Si, Cu in an interstitial position (Cuᵢ), charge 0, spin 1/2, about Td symmetry, nucleus: Si with 4 Si at 2.36 Å, 7.09 Å from the atom with the most spin, mean of 4 alike / r2SCAN on HSE06 geometries (remark: probably depends on the cell's size; rough, as it's sensitive to the k-mesh; the isotropic part lacks core polarization) / A_iso(²⁹Si): -6.23 MHz / ²⁹Si anisotropic HFCC A_aniso (A∥ = A_iso + 2A_aniso): -0.08 MHz
4H-SiC (space group P63mc), O on C's site next to Sc on Si's site, 4H polytype, charge 0, spin 1/2, on the hexagonal site of C and the quasi-cubic site of Si, about C1 symmetry, nucleus: Si with 4 C at 1.87 to 1.89 Å, 2.92 Å from the atom with the most spin / PBEsol on HSE06 geometries (remark: the isotropic part lacks core polarization) / A_iso(²⁹Si): -48.5 MHz / ²⁹Si anisotropic HFCC A_aniso (A∥ = A_iso + 2A_aniso): -2.95 MHz